First-principles data

Q: What does PBEsol+DMFT at 600 K with U = 4.6 eV, paramagnetic give for CsVCl3 (space group P63/mmc) (u: 4.6, double counting: following, kelvin: 600)?
A: The DMFT-calculated electronic gap of the paramagnet is 2.4 eV, the largest long-lived local moment along one axis in paramagnetic DMFT is 2.9 μ_B and the maximum DMFT instantaneous local moment √⟨m_z²⟩ is 3.01 μ_B.

Task: estimate the PBEsol+DMFT at 600 K, paramagnetic result for NaPdO2 (space group C2/m) (double counting: following, kelvin: 600).
Answer: DMFT-calculated electronic gap of the paramagnet 0.9 eV, largest long-lived local moment along one axis in paramagnetic DMFT 0.8 μ_B and maximum DMFT instantaneous local moment √⟨m_z²⟩ 1.20 μ_B

Q: What does PBEsol+DMFT at 600 K, paramagnetic give for VS (space group P6_3/mmc, #194) (double counting: following, kelvin: 600)?
A: The DMFT-calculated electronic gap of the paramagnet is 0.4 eV, the largest long-lived local moment along one axis in paramagnetic DMFT is 2.8 μ_B and the maximum DMFT instantaneous local moment √⟨m_z²⟩ is 2.96 μ_B.

Task: estimate the PBEsol+DMFT at 600 K, paramagnetic result for Ru2Cs3O8 (space group R-3m, #166) (double counting: following, kelvin: 600).
Answer: DMFT-calculated electronic gap of the paramagnet 0.0 eV, largest long-lived local moment along one axis in paramagnetic DMFT 0.9 μ_B and maximum DMFT instantaneous local moment √⟨m_z²⟩ 1.82 μ_B